Calculations on the reaction HfCp(NMe2)3 → Hf(C5H5)(NMe2)2* + NMe2* (HfCp(NMe2)3 = (cyclopentadienyl)tris(dimethylamido)hafnium) at a full inhibitor layer of CF3COOH (bound by CF3COOH → C2O2F3* + ½ H2; 6.3 per nm²), less one molecule per cell, on clean Ru(0001) surface (cell footprint 1.57 nm²) with optB88-vdW//r2SCAN+rVV10 (remark: not checked against measurements; the inhibitors move aside, over an unknown barrier) yield a reaction energy (from the separated reactants to the adsorbed products) of 0.89 eV.